Simulation summary

Task: estimate the r2SCAN meta-GGA result for SrBaO2 (P4/mmm).
Answer: number of 5p electrons per barium atom in filled states 5.9, normalized first moment of the occupied Ba 5p projected density of states about the VBM -10.75 eV, number of 2p electrons per oxygen atom in filled states 5.4 and normalized first moment of the occupied O 2p projected density of states about the VBM -1.27 eV

Q: What does r2SCAN+rVV10 give for AlInAgSe4 (I-4)?
A: The average volume per atom is 26.1 Å³/atom.

Task: estimate the r2SCAN meta-GGA result for RhYSi (Pnma) (remark: metallic, and in good metals electrons carry most of the heat).
Answer: electron thermal conductivity ke at 300 K (WF law) 14 W m-1 K-1, bulk/shear modulus ratio 1.97, longitudinal sound velocity 5.69 km/s, shear wave velocity 3.13 km/s, mean acoustic wave velocity 3.49 km/s, ΘD 397 K and lower limit of lattice thermal conductivity 0.97 W m-1 K-1

Task: estimate the r2SCAN meta-GGA result for Sn2RuMg (Cmcm).
Answer: average Bader charge of Mg 1.56 e, average Bader charge of Ru -1.31 e and average Bader charge of Sn -0.12 e

Q: What does r2SCAN+SOC give for Y4SrSi3O13 (P63)?
A: The valence-band spin splitting is 0.00 meV and the magnitude of the conduction-band spin splitting is 1 meV.

Task: estimate the r2SCAN+rVV10 result for SnInCl3 (R3c).
Answer: average Bader charge of In 0.80 e, average Bader charge of Sn 1.30 e and average Bader charge of Cl -0.70 e

Q: What does r2SCAN+U+rVV10 give for VInCl4 (C2/c)?
A: The electron density-of-states effective mass is 5.2 m_e, the effective DOS Nc (T = 300 K) is 3e+20 per cm³, the energy offset of the next same-spin conduction band is 0.00 eV, the separation between the spin-up and spin-down conduction band minima is 1.31 eV, the mh* is 1.0 m_e and the density of states effective mass of holes is 2.0 m_e.

Task: estimate the r2SCAN meta-GGA result for Ga4CaO7 (C2/c).
Answer: bulk/shear modulus ratio 3.10, longitudinal sound velocity 6.07 km/s, shear wave velocity 2.88 km/s, mean acoustic wave velocity 3.24 km/s, ΘD 405 K and lower limit of lattice thermal conductivity 1.2 W m-1 K-1

Q: What does r2SCAN+rVV10 give for RhNbSe4 (Pmn21)?
A: The mean Bader basin volume V_Bader of Rh is 14.9 Å³, the mean Bader basin volume V_Bader of Nb is 12.8 Å³ and the mean Bader basin volume V_Bader of Se is 25.7 Å³.

Q: What does r2SCAN+U give for TiO (P-6m2)?
A: The real relative permittivity (n² − k²) at 633 nm is 19 and the ε2 at 633 nm is 24.

Task: estimate the r2SCAN+rVV10 result for Ga2CdBr2Cl2 (C2/m).
Answer: m*e (∥ layers) 0.55 m_e, electron density-of-states effective mass 0.85 m_e, effective DOS Nc (T = 300 K) 2e+19 per cm³, ΔE to next CB 1.08 eV, mh* 1.7 m_e and in-plane hole effective mass 1.8 m_e

Task: estimate the r2SCAN+rVV10 result for Bi2Na3Cs3 (P3m1).
Answer: theoretical minimum direct energy gap 0.22 eV and theoretical Eg^SOC 0.00 eV

Task: estimate the r2SCAN meta-GGA result for LaRu2B2 (Fddd).
Answer: G-modulus 58.4 GPa, Young's modulus (Y) 158 GPa, Poisson's ratio 0.35, mass per unit volume 7.97 g/cc, bulk modulus of elasticity 177 GPa and AU 0.55

Task: estimate the r2SCAN meta-GGA result for Ba3Ir4Ga4 (I-43m).
Answer: spectral reflectance R(λ) at 450 nm 31 %, spectral reflectance R(λ) at 550 nm 49 %, spectral reflectance R(λ) at 633 nm 52 % and spectral reflectance R(λ) at 650 nm 51 %

Task: estimate the r2SCAN meta-GGA result for LaNiIrGa2 (P4/nmm).
Answer: number of 5d electrons per lanthanum atom in filled states 2.1, mean energy of the filled lanthanum 5d states measured from the Fermi level -2.82 eV, number of 4f electrons per lanthanum atom in filled states 0.2, mean energy of the filled lanthanum 4f states measured from the Fermi level -1.84 eV, number of 3d electrons per nickel atom in filled states 8.9 and mean energy of the filled nickel 3d states measured from the Fermi level -1.77 eV

Q: What does r2SCAN meta-GGA give for Rh2AuTe4 (C2/m)?
A: The electric field gradient Vzz at Rh is 2.07 ×10²¹ V/m² and the η of the EFG at Rh is 0.98.

Q: What does r2SCAN meta-GGA give for NbZr2Mg (P4/mmm)?
A: The magnitude of CQ(Zr) is 17.7 MHz, the highest zero-field quadrupole resonance frequency of the Zr nuclei is 5.30 MHz, the electric field gradient Vzz at Nb is 7.18 ×10²¹ V/m², the η of the EFG at Nb is 0.00, the magnitude of CQ(Nb) is 55.5 MHz and the highest zero-field quadrupole resonance frequency of the Nb nuclei is 9.25 MHz.

Q: What does r2SCAN meta-GGA give for Au2Pd6Si (Amm2)?
A: The plasma frequency ωp is 5.00 eV, the rms electron group velocity at EF is 6.39 ×10⁵ m/s, the ρ0λ product is 12.9 ×10⁻¹⁶ Ω m², the lowest plasma frequency ωp is 4.03 eV, the ħω_p (max) is 6.34 eV and the resistivity–mean free path product along the best axis is 7.71 ×10⁻¹⁶ Ω m².

Task: estimate the r2SCAN meta-GGA result for SnCuMg (P-62m).
Answer: mean Bader basin volume V_Bader of Mg 6.6 Å³, mean Bader basin volume V_Bader of Cu 21.1 Å³ and mean Bader basin volume V_Bader of Sn 28.0 Å³

Task: estimate the r2SCAN meta-GGA result for Ir2CoCr (Amm2).
Answer: partial DOS of Cr 3d states at EF per eV and Cr atom 0.69, partial DOS of Co 3d states at EF per eV and Co atom 0.95 and partial DOS of Ir 5d states at EF per eV and Ir atom 0.58

Task: estimate the HSE06 hybrid DFT result for LiHSeO3 (P212121).
Answer: theoretical minimum direct energy gap 6.20 eV and theoretical Eg^SOC 5.92 eV

Q: What does r2SCAN+rVV10 give for Zn2KRbCl6 (C2/c)?
A: The average Bader charge of Rb is 0.88 e, the average Bader charge of K is 0.88 e, the average Bader charge of Zn is 1.18 e and the average Bader charge of Cl is -0.69 e.

Task: estimate the r2SCAN meta-GGA result for ZnAg2 (P-3m1).
Answer: E_f -0.01 eV/atom

Q: What does r2SCAN meta-GGA give for OsY2B6 (Pbam)?
A: The D(EF) with spin-orbit interaction is 0.07 per eV per atom and the atomisation energy per atom including spin-orbit effects is 6.61 eV/atom.

Q: What does r2SCAN+rVV10 give for SrSn2Cl6·5H2O (C2/c)?
A: The average Bader charge of Sr is 1.70 e, the average Bader charge of Sn is 1.34 e, the average Bader charge of O is -1.25 e, the average Bader charge of H is 0.61 e and the average Bader charge of Cl is -0.71 e.

Task: estimate the r2SCAN meta-GGA result for Ni2Mg3Y2 (C2/m).
Answer: width of the photon-energy range with hyperbolic dispersion 0.00 eV and absorptive part ε2 of the interband dielectric function averaged from 800 to 2500 nm 41

Task: estimate the r2SCAN meta-GGA result for BaNa2P2O7 (R32).
Answer: theoretical minimum direct energy gap 4.85 eV

Task: estimate the r2SCAN+SOC result for Ga2ScRbCl6 (R3).
Answer: valence-band spin splitting 0.00 meV and magnitude of the conduction-band spin splitting 0.00 meV

Task: estimate the r2SCAN meta-GGA result for A15 V3As (Pm-3n).
Answer: partial DOS of V 3d states at EF per eV and V atom 0.51, partial DOS of As 4s states at EF per eV and As atom 0.002 and partial DOS of As 4p states at EF per eV and As atom 0.015

Task: estimate the r2SCAN+rVV10 shifted to the HSE06 gap result for Tm2PrK3Te6 (C2/m) (remark: 4f levels left out).
Answer: theoretical onset energy in excess of the band gap Eg 0.90 eV, energy at which direct absorption first reaches 10 per micrometre 2.93 eV, direct optical absorption coefficient α at λ = 589 nm 0.00 per μm and η_max of an ideal 0.5 μm thick solar cell (direct transitions only) 4.6 %

Q: What does r2SCAN meta-GGA give for CuMn2Se2S2 (F-43m)?
A: The average Bader charge of Cu is 0.55 e, the average Bader charge of Mn is 1.26 e, the average Bader charge of Se is -0.65 e and the average Bader charge of S is -0.89 e.

Task: estimate the r2SCAN+rVV10 result for C38H24Co2N6O10 (P-1).
Answer: net magnetic moment μ 0.04 μ_B/atom